DFT results

Calculations on the gas-phase dissociative electron attachment e⁻ + Mo(NtBu)2Br → Mo(NtBu)Br⁻ + NtBu with ωB97M-V//ωB97X-D3(BJ) (remark: not checked against measurements; far from the other functionals) yield a thermochemical threshold energy at 0 K of 2.89 eV. Calculations on the gas-phase dissociative ionization e⁻ + InMeCl → InMe⁺ + Cl + 2 e⁻ with CCSD(T)//ωB97X-D3(BJ) (remark: not checked against measurements) yield a thermochemical threshold energy at 0 K of 10.10 eV.